| crystal | case | functional | remark | result |
|---|---|---|---|---|
| gaseous SnCp(OH) | name: (cyclopentadienyl)(hydroxo)tin | PBE0-D3(BJ)//ωB97X-D3(BJ) | not checked against measurements | vertical ionization energy 8.48 eV; adiabatic ionization energy 7.99 eV; vertical electron affinity 0.07 eV; adiabatic electron affinity (the anion is rearranged) 0.55 eV; anion vertical detachment energy (the anion is rearranged) 1.25 eV |
| gaseous SeCl(NEtMe) | name: chloro(ethylmethylamido)selenium | CCSD(T)//ωB97X-D3(BJ) | not checked against measurements | vertical ionization energy 8.68 eV; adiabatic electron affinity (the anion is in loosely held pieces) 1.67 eV; anion vertical detachment energy (the anion is in loosely held pieces) 4.19 eV |
| gaseous Rh(NO) | name: nitrosylrhodium | PBE0-D3(BJ)//ωB97X-D3(BJ) | not checked against measurements; the double hybrid and the other functionals disagree | vertical ionization energy 8.07 eV |
| gaseous RhH(CO)3 | name: tricarbonylhydridorhodium | r2SCAN-D4//ωB97X-D3(BJ) | not checked against measurements | vertical ionization energy 8.69 eV; adiabatic ionization energy 8.63 eV; vertical electron affinity 1.14 eV; adiabatic electron affinity 1.54 eV; anion vertical detachment energy 2.32 eV |
| gaseous Fe(CO)4(CNMe) | name: tetracarbonyl(methyl isocyanide)iron | ωB97M-V//ωB97X-D3(BJ) | not checked against measurements; the double hybrid and the other functionals disagree | vertical ionization energy 7.37 eV; adiabatic electron affinity (the anion is in loosely held pieces) 0.77 eV |
| gaseous B(SH)2 | name: bis(sulfanyl)boron | r2SCAN-D4//ωB97X-D3(BJ) | not checked against measurements | vertical ionization energy 8.19 eV; adiabatic ionization energy 7.10 eV; vertical electron affinity 0.34 eV; adiabatic electron affinity 0.97 eV; anion vertical detachment energy 1.42 eV |
| gaseous AlMe(iPr) | name: isopropyl(methyl)aluminium | B2GP-PLYP-D3(BJ)//ωB97X-D3(BJ) | not checked against measurements | vertical ionization energy 6.77 eV; vertical electron affinity 0.59 eV; adiabatic electron affinity 0.89 eV; anion vertical detachment energy 1.11 eV |
| gaseous Te(iPr)Cl | name: chloro(isopropyl)tellurium | PBE0-D3(BJ)//ωB97X-D3(BJ) | not checked against measurements | vertical ionization energy 8.06 eV; adiabatic ionization energy 7.99 eV; vertical electron affinity 0.43 eV; adiabatic electron affinity 1.50 eV; anion vertical detachment energy 2.53 eV |
| gaseous MnS | name: manganese monosulfide | r2SCAN-D4//ωB97X-D3(BJ) | not checked against measurements | vertical ionization energy 8.28 eV; adiabatic ionization energy 8.25 eV; vertical electron affinity 1.61 eV |
| gaseous IrOBr4 | name: tetrabromooxoiridium | CCSD(T)//ωB97X-D3(BJ) | not checked against measurements; lacks the spin-orbit correction | vertical ionization energy 9.72 eV |
| gaseous PHBr | name: bromohydridophosphorus | r2SCAN-D4//ωB97X-D3(BJ) | not checked against measurements | vertical ionization energy 9.17 eV; adiabatic ionization energy 9.09 eV; vertical electron affinity 1.27 eV; adiabatic electron affinity 1.42 eV; anion vertical detachment energy 1.49 eV |
| gaseous TeCl(NCO) | name: chloro(isocyanato)tellurium | r2SCAN-D4//ωB97X-D3(BJ) | not checked against measurements | vertical ionization energy 8.53 eV; adiabatic ionization energy 8.47 eV; vertical electron affinity 0.98 eV; adiabatic electron affinity 2.76 eV; anion vertical detachment energy 3.61 eV |